ordered Hg0.75Zn0.25Se (R3m, no. 160) was studied in r2SCANh, where its theoretical minimum vertical band gap equals 0.194 eV.
MgBi4O8 (P-1, no. 2) (under biaxial strain of -1% in the (001) plane) was studied in HSE06, where its theoretical minimum vertical band gap equals 2.159 eV, its strain energy Es equals 1.688 meV per atom and its ⟨σ∥⟩ (tension positive) equals -1.782 GPa.